First-principles data

- Ca2Hf3O8 (space group C2/m): r2SCAN+D3(BJ)-ATM mean electronic relative permittivity 3.600, long-wavelength refractive index (mean over directions) 1.897
- Rb<sub>2</sub>As<sub>2</sub>Cl<sub>3</sub>F<sub>5</sub> (space group P1, #1): GGA-PBEsol mean electronic relative permittivity 2.431, long-wavelength refractive index (mean over directions) 1.559
- SrBa<sub>2</sub>As<sub>2</sub> (space group P-3m1, #164): GGA-PBEsol (remark: doubtful) mean electronic relative permittivity 10.28, long-wavelength refractive index (mean over directions) 3.206
- AuAlS2 (space group R-3m): PBEsol+D3(BJ) mean electronic relative permittivity 8.024, long-wavelength refractive index (mean over directions) 2.833, birefringence (extraordinary less ordinary index) 0.388